Y$_5$Pt$_2$As (space group I4/mcm); DFT (r2SCAN); wavelength (dip in reflectance) 470 nm; reflectance (dip in reflectance) 34 %
BaSrAl2Ge2 (space group P-3m1); DFT (r2SCAN); wavelength (dip in reflectance) 740 nm; reflectance (dip in reflectance) 29 %
MgAg$_2$Zn$_2$ (space group C2/m); DFT (r2SCAN); wavelength (dip in reflectance) 610 nm; reflectance (dip in reflectance) 71 %
SrPdZn (space group Pnma); DFT (r2SCAN); wavelength (dip in reflectance) 720 nm; reflectance (dip in reflectance) 56 %
La$_3$NiPt$_2$Sn$_3$ (space group P-62m); DFT (r2SCAN); wavelength (dip in reflectance) 510 nm; reflectance (dip in reflectance) 45 %
Sc$_2$ZrPtO (space group P4/mmm); DFT (r2SCAN); wavelength (dip in reflectance) 620 nm; reflectance (dip in reflectance) 47 %
CaMgAg$_4$Al$_2$ (space group R-3m); DFT (r2SCAN); wavelength (dip in reflectance) 440 nm; reflectance (dip in reflectance) 52 %
AgZnGa (space group I4mm); DFT (r2SCAN); wavelength (dip in reflectance) 430 nm; reflectance (dip in reflectance) 72 %
CaCoRuSi$_2$ (space group I-4m2); DFT (r2SCAN); wavelength (dip in reflectance) 470 nm; reflectance (dip in reflectance) 37 %
Sr2Ag4Sn3Bi (space group P-4m2); DFT (r2SCAN); wavelength (dip in reflectance) 520 nm; reflectance (dip in reflectance) 32 %
Zr2CN (space group R-3m); DFT (r2SCAN); wavelength (dip in reflectance) 530 nm; reflectance (dip in reflectance) 16 %
Mg$_5$AgIn$_4$ (space group P4/mmm); DFT (r2SCAN); wavelength (dip in reflectance) 470 nm; reflectance (dip in reflectance) 78 %
Mg2RuZn3 (space group R-3m); DFT (r2SCAN); wavelength (dip in reflectance) 600 nm; reflectance (dip in reflectance) 46 %
Ba$_5$Pt$_2$In (space group Immm); DFT (r2SCAN); wavelength (dip in reflectance) 460 nm; reflectance (dip in reflectance) 22 %
SrScPd$_2$Al (space group I-4m2); DFT (r2SCAN); wavelength (dip in reflectance) 410 nm; reflectance (dip in reflectance) 41 %
ordered Zr$_{2.5}$Ti$_{0.5}$In$_2$ (space group P4/mmm); DFT (r2SCAN); wavelength (dip in reflectance) 460 nm; reflectance (dip in reflectance) 45 %
ScMnPd$_2$ (space group P4/mmm); DFT (r2SCAN); wavelength (dip in reflectance) 480 nm; reflectance (dip in reflectance) 39 %
BaLaI$_4$ (space group C2/c); r2SCAN+rVV10; wavelength (dip in reflectance) 480 nm; reflectance (dip in reflectance) 11 %
Y$_6$Ag$_5$In (space group Cmmm); DFT (r2SCAN); wavelength (dip in reflectance) 410 nm; reflectance (dip in reflectance) 32 %
PbTe (space group Pm-3m); r2SCAN+rVV10; wavelength (dip in reflectance) 410 nm; reflectance (dip in reflectance) 48 %
MgTa2Co2 (space group P4/mbm); DFT (r2SCAN); wavelength (dip in reflectance) 520 nm; reflectance (dip in reflectance) 52 %
Pr$_{12}$Re$_5$C$_{15}$ (space group P-62m); DFT (r2SCAN); wavelength (dip in reflectance) 600 nm; reflectance (dip in reflectance) 41 %
Ca2Ag3InGa4 (space group P-4m2); DFT (r2SCAN); wavelength (dip in reflectance) 440 nm; reflectance (dip in reflectance) 48 %
ZrMo (space group Imma); DFT (r2SCAN); wavelength (dip in reflectance) 400 nm; reflectance (dip in reflectance) 55 %
YAuGa (space group Imm2); DFT (r2SCAN); wavelength (dip in reflectance) 430 nm; reflectance (dip in reflectance) 40 %
MnPtCuGa (space group F-43m); DFT (r2SCAN); wavelength (dip in reflectance) 440 nm; reflectance (dip in reflectance) 34 %
Sc$_3$RhAl$_3$Si$_2$ (space group P-62m); DFT (r2SCAN); wavelength (dip in reflectance) 530 nm; reflectance (dip in reflectance) 45 %
BaZnBi$_3$ (space group Pmn2$_1$); r2SCAN+rVV10; wavelength (dip in reflectance) 470 nm; reflectance (dip in reflectance) 46 %
Sc2CoZn (space group Cmcm); DFT (r2SCAN); wavelength (dip in reflectance) 730 nm; reflectance (dip in reflectance) 38 %
Fe$_4$Co$_5$ (space group I4/mmm); DFT (r2SCAN); wavelength (dip in reflectance) 470 nm; reflectance (dip in reflectance) 49 %
Zr$_3$Ag$_5$ (space group P4/mmm); DFT (r2SCAN); wavelength (dip in reflectance) 740 nm; reflectance (dip in reflectance) 66 %
Ru$_6$ZnSi$_5$ (space group Immm); DFT (r2SCAN); wavelength (dip in reflectance) 740 nm; reflectance (dip in reflectance) 24 %